At the DD-PBE0 on HSE06 geometries level, Ti replacing Hf adjacent to F replacing O (TiHf–FO) in o-hafnium(IV) oxide (space group No. 29) (charge +2, spin 1/2, on the O site with 3 Hf at a mean 2.10 Å, about C1 symmetry, nucleus: O with 1 Ti at 1.88 Å and 2 Hf at 2.26 to 2.51 Å, 2.23 Å from the atom with the most spin) (remark: the electron may be partly the host's own) shows a Fermi contact hyperfine coupling a$_{iso}$ of ¹⁷O of -47.2 MHz, a uniaxial hyperfine constant b of the oxygen-17 nucleus (A∥ = a + 2b) of -61.9 MHz, an e²qQ/h for ¹⁷O of -5.47 MHz and a ∫(ρ↑ − ρ↓) dV over the atom's Voronoi cell of 0.389 electrons.
At the PBEsol on HSE06 geometries level, Te on O's site in monoclinic ZrO2 (space group P21/c) (charge +1, spin 1/2, on the O site with 3 Zr at a mean 2.09 Å, about C1 symmetry, nucleus: O with 3 Zr at 2.07 to 2.22 Å, 3.03 Å from the atom with the most spin) (remark: this charge is never the stable one) shows a Fermi contact hyperfine coupling a$_{iso}$ of ¹⁷O of -5.44 MHz, a uniaxial hyperfine constant b of the oxygen-17 nucleus (A∥ = a + 2b) of -2.91 MHz, an e²qQ/h for ¹⁷O of 1.12 MHz and a ∫(ρ↑ − ρ↓) dV over the atom's Voronoi cell of 0.023 electrons.
At the PBEsol on HSE06 geometries level, Ir replacing Al (IrAl) in corundum (aluminum(III) oxide) (charge -3, spin 1/2, about C1 symmetry, nucleus: O with 3 Al at 1.78 to 1.88 Å, 2.55 Å from the atom with the most spin) (remark: this charge is never the stable one) shows a Fermi contact hyperfine coupling a$_{iso}$ of ¹⁷O of -16.7 MHz, a uniaxial hyperfine constant b of the oxygen-17 nucleus (A∥ = a + 2b) of -3.85 MHz, an e²qQ/h for ¹⁷O of 2.48 MHz and a ∫(ρ↑ − ρ↓) dV over the atom's Voronoi cell of 0.029 electrons.